| formula | space group | case | functional | result |
|---|---|---|---|---|
| Ir8Ni | I4/mmm | - | DFT-PBEsol | average volume per atom 14 Å³/atom |
| TaPt9Ga2 | P4/mmm | neutral N interstitial, 24-atom cell, from the pure elements | DFT-PBEsol | formation energy E_f 3.4 eV |
| trigonal vanadium(IV) telluride | P-3m1, #164 | - | hybrid DFT (HSE06) | maximum spin magnetic moment on a single atom 1.864 μB |
| monoclinic ordered AlP0.375As0.25Sb0.375 | Cm, #8 | Se_As defect (site 1 of 2), 1 in 4 | hybrid DFT (HSE06) | computed largest eigenvalue gap in the neighborhood of the Fermi level 0.810 eV; computed HOMO-LUMO energy gap ΔEHL 0.000 eV |